compound; case; method; remark; result
reaction H2O* + Cl* → HCl* + OH* on the Co/Si-terminated CoSi2(110) surface; -; RPBE//rev-vdW-DF2; not checked against measurements; reaction energy (each species adsorbed separately) 0.37 eV
the reaction Ni(CH2CHCH2)(Cp)* + H* → Ni(Cp)* + CH3CHCH2* on Al/Ni-terminated NiAl(110); -; RPBE//rev-vdW-DF2; this method puts whole depositions too far uphill; reaction energy (each species adsorbed separately) -1.08 eV
the reaction Ru(Cp)* → Ru(cyclo[CCHCHCHCH])* + H* on Ru(10-15); -; optB88-vdW//rev-vdW-DF2; this method puts whole depositions too far uphill; reaction energy (each species adsorbed separately) 0.12 eV
bare W(110); "reaction [C4H10O3P]* + Mo(CO)6 → [C4H10O3P]Mo(CO)5* + CO at a full inhibitor layer of butylphosphonic acid (bound by BuPO3H2 → PC4H10O3* + ½ H2; 5.4 per nm²), less one molecule per cell,, 1.48 nm² cell"; rev-vdW-DF2//r2SCAN+rVV10; "not checked against measurements; the reference layer relaxed to a lower form"; reaction energy (from the separated reactants to the adsorbed products) 1.73 eV
breakup of surface-bound SiFN(CH3)2 into surface-bound SiN(CH3)2 and F fragments on (021)-oriented, Si-terminated C49 TiSi2 (crystal axes chosen so that a < c < b); -; optB88-vdW//rev-vdW-DF2; not checked against measurements; reaction energy (each species adsorbed separately) -0.03 eV
GaN(0001) with H background coverage around the reaction site; reaction NH2* + H* → NH3(g) (recombinative desorption) at two neighbouring top atoms (B-NH2 and Ga-H), H on 3 of every 4 surface atoms, 1.05 nm² slab cell; HSE06-D3(BJ)//r2SCAN+rVV10; "not checked against measurements; the reference surface relaxed to a lower form"; "reaction energy (to the separated products) 2.27 eV; reaction energy (to the adsorbed products, before desorption) 0.91 eV; desorption energy of the gaseous product 1.36 eV"
reaction Ti(CH3CH(CH3)O)3(NH2)* → Ti(CH3CH(CH3)O)3(NH)* + H* on N/Ti-terminated TiN(100); -; r2SCAN+rVV10//rev-vdW-DF2; this method puts whole depositions too far uphill; reaction energy (each species adsorbed separately) 0.77 eV
elementary step CH3CH2CH* + * → CH3CH2C* + H* on Mo(321); -; rev-vdW-DF2; not checked against measurements; reaction energy (each species adsorbed separately) -0.79 eV
surface reaction Ir(CH2CHCH2)(ads) + H(ads) → Ir(ads) + CH3CHCH2(ads) on Si-terminated IrSi(011) (b < a < c setting); -; optB88-vdW//rev-vdW-DF2; this method puts whole depositions too far uphill; reaction energy (each species adsorbed separately) 0.73 eV
amorphous Si3N4 film surface with NH2 and NH site densities of 4.3 and 4.3 nm⁻², respectively; "reaction Hf(NEtMe)4 → HfC12H32N4* (in which the surface's N-Si bond parts; Hf(NEtMe)4 = tetrakis(ethylmethylamido)hafnium), simulation cell cross-section 2.33 nm²"; optB88-vdW//r2SCAN+rVV10; "not checked against measurements; its edge-sharing tetrahedra may be unusually reactive; one patch of a glass that a learned potential made; other bonds change too; the slab has a lower form"; reaction energy (from the separated reactants to the adsorbed products, with the surface annealed) -2.22 eV
clean copper (111) surface; "reaction SiMe2(tBu)(NMe2) → C8H20NSi* + H* (by C-H scission; SiMe2(tBu)(NMe2) = (tert-butyl)(dimethylamino)dimethylsilane), simulation cell cross-section 0.88 nm²"; rev-vdW-DF2//r2SCAN+rVV10; not checked against measurements; reaction energy (from the separated reactants to the adsorbed products) 0.12 eV
surface reaction NH2NH_ads → NH2_ads + NH_ads over Rh(211); -; optB88-vdW//rev-vdW-DF2; not checked against measurements; reaction energy (each species adsorbed separately) -1.55 eV